When Ba4W3S7 (space group Fm-3m) is calculated with r2SCANh, the net magnetization is 0.00 Bohr magnetons per atom.
When CaHgSn2P2 (space group P-3m1) is calculated with r2SCAN+rVV10, the net magnetization is 0.00 Bohr magnetons per atom.
When Y4Te3S3 (space group R3m) is calculated with HSE06+D3, the net magnetization is 0.00 Bohr magnetons per atom.
We ran r2SCAN+U on NiCr2Si2O8 (space group P21/c) and found that its net magnetization is 0.00 Bohr magnetons per atom.
When Tc3Si (space group P42/n) is calculated with r2SCAN, the net magnetization is 0.00 Bohr magnetons per atom.
We ran r2SCAN on Ca3Bi2Fe2O9 (space group Cmc21) and found that its net magnetization is 0.00 Bohr magnetons per atom.
We ran r2SCAN on K3Bi2V3O12 (space group C2/c) and found that its net magnetization is 0.00 Bohr magnetons per atom.
We ran r2SCAN on SrYSc2GaSiS2 (space group Pmmn) and found that its net magnetization is 0.00 Bohr magnetons per atom.